We ran HSE06 on r2SCAN geometries on N_As at the As core of the 30° Shockley partial dislocation in BAs in F-43m (Burgers vector 1/6⟨112⟩, line along ⟨110⟩, glide plane (111), core structure: glide set, with its core atoms paired along the line, one defect per 13.5 Å of line) (remark: not checked against measurements; includes the potential of a charged line, which depends on the cell) and found that its charge transition level ε(0/-2) at the dislocation core, relative to the bulk VBM is 0.34 eV.

We ran HSE06 on r2SCAN geometries on Sb_Al at the Al core of the 30° Shockley partial dislocation in AlSb in F-43m (Burgers vector 1/6⟨112⟩, line along ⟨110⟩, glide plane (111), core structure: glide set, with its core atoms paired along the line, one defect per 17.5 Å of line) (remark: not checked against measurements; includes the potential of a charged line, which depends on the cell) and found that its charge transition level ε(+2/+1) at the dislocation core, relative to the bulk VBM is 0.87 eV and its charge transition level ε(+1/0) at the dislocation core, relative to the bulk VBM is 1.13 eV.

When substitutional Cr on the Si site at a perfect screw dislocation in Si in Fd-3m (Burgers vector 1/2⟨110⟩, line along ⟨110⟩, core structure: glide set, reconstructed with a double period, one defect per 15.4 Å of line) is calculated with r2SCAN (remark: not checked against measurements), the ε(0/-1) − E_VBM in the bulk is 0.77 eV.

When substitutional Ag on the Ge site at the 90° Shockley partial dislocation in Ge in Fd-3m (Burgers vector 1/6⟨112⟩, line along ⟨110⟩, glide plane (111), core structure: glide set, with the single-period reconstruction, one defect per 16.1 Å of line) is calculated with HSE06 on r2SCAN geometries (remark: not checked against measurements; an electronic state is unsure), the ε(-2/-3) − E_VBM in the bulk is 0.71 eV.